Simulation summary

ordered Hf₀.₂₅Zr₀.₂₅Ti₀.₅N in Pmmm, Mo(Zr) center, substitution level 1/4 / DFT (PBEsol) / substitution energy E_sub 2.81 eV
Ni₃In₂Bi₂ in C2/m / BLYP (remark: doubtful: it relaxed to a cell whose proportions differ from the given one's by over 8%) / density of states within about 0.2 eV of the Fermi energy 0.605 states/eV per atom
CoAl6 in I4/mmm, (100) surface, 5.6 Å film / SevenNet-l3i5 (machine-learned potential) / surface energy σ 1.02 J m-2
CuScSe₂ (110) surface in I-42d, 8.0-Å-thick slab / DFT (PBEsol) / computed bandgap energy 0.86 eV
W₂CoB₂ (100) surface in Immm, 9.5-Å-thick slab / DFT (PBEsol) / electron work function 4.83 eV
BaFe2PAs in I4mm, (100) surface, 5.8 Å film / SevenNet-l3i5 (machine-learned potential) / surface energy σ 0.97 J m-2
TiWPd₂Si₄ in P4/mmm, neutral Pd(W) center, 32 atoms per supercell, pure elements as reference / PET-OMAD-S (machine-learned potential) / defect formation energy -0.02 eV
CoGa₂O₄ in I4₁/amd, Al(Co) center, substitution level 1/4 / DFT (PBE) (remark: doubtful: the moment doesn't fit the electron count, so bands are partly filled on this k-mesh) / computed largest energy gap near the Fermi level 0.701 eV / computed energy gap between occupied and unoccupied states 0.000 eV; vs measured: undoped CoGa2O4 (spinel, Fd-3m): band gap = 3.55 eV
B₂AlN₃ (100) surface in I-4m2, 6.8-Å-thick slab / PBE0@PBE / E_vac − E_VBM 6.85 eV
NaAlSi₂O₆ jadeite, neutral V(Si) center, 40 atoms per supercell, pure elements as reference / PBEsol+D3(BJ) (remark: doubtful: it includes the strain energy of another functional's geometry) / defect formation energy 15.19 eV
La₂CrAlO₆ in R-3, neutral V(Al) center, 40 atoms per supercell, pure elements as reference / DFT (PBE) / defect formation energy 6.54 eV
ordered AlAs₀.₅P₀.₅ in P-4m2 / DFT (PBE) / θD from elastic constants 448.0 K
Pt2Pd4GeSi2 in Amm2 / DFT (PBE) / θD from elastic constants 260.7 K
Mg₂AsI (11-20) surface in R3m, 8.9-Å-thick slab / HSE06@PBE / electron affinity (EA) 3.52 eV
Co₃Pd₂ (001) surface in C2/m, 8.2-Å-thick slab / SevenNet-0 (machine-learned potential) / surface energy σ 1.72 J m-2
ScGa₃O₆ in R3 / PBE0 / computed bandgap energy 5.45 eV